TiSn$_{3}$S$_{6}$Se$_{2}$ (C2, no. 5), external pressure of 1 GPa
functional: r²SCAN
computed direct gap E$_{g}$,dir: 0.470 eV

ScGaB$_{2}$O$_{6}$ (R-3, no. 148)
functional: GW (G₀W₀@r2SCAN)
computed direct gap E$_{g}$,dir: 7.663 eV

Sr$_{3}$MgFe$_{2}$O$_{9}$ (P-3m1, no. 164)
functional: DD-RSH-CAM
computed direct gap E$_{g}$,dir: 1.248 eV
maximum site-projected spin moment: 3.649 μ_B

SnV$_{2}$O$_{6}$ (C2/c, no. 15), lattice parameters set to SnNb$_{2}$O$_{6}$ values
functional: HSE
computed direct gap E$_{g}$,dir: 1.692 eV
median of the optical transition energies: 4.743 eV

La$_{2}$AlLuO$_{6}$ (Pm, no. 6)
functional: HSE
computed direct gap E$_{g}$,dir: 5.024 eV

InPbIO6 (P312)
functional: GW (G₀W₀@HSE06)
computed direct gap E$_{g}$,dir: 4.641 eV

C$_{14}$H$_{12}$Cl$_{6}$Si$_{2}$ (P-1, no. 2), (001) plane strained biaxially by +1.5%
functional: HSE06+D3
computed direct gap E$_{g}$,dir: 5.266 eV

Mg5HgSTe5 (Pmm2), on the lattice of Cd5HgSTe5
functional: MVS
computed direct gap E$_{g}$,dir: 2.547 eV

Cs$_{2}$AuBi (Cmcm, no. 63), (100) plane strained biaxially by -3%
functional: GGA-PBEsol
computed direct gap E$_{g}$,dir: 1.065 eV

Sc2TaNbO8 (Pnc2)
functional: r²SCAN
computed direct gap E$_{g}$,dir: 3.518 eV

H$_{6}$SeSBr$_{2}$ (R3m, no. 160)
functional: HSE06+D3
computed direct gap E$_{g}$,dir: 5.564 eV

Mo3Se4Te2 (P3m1)
functional: HSE06+D3
computed direct gap E$_{g}$,dir: 1.118 eV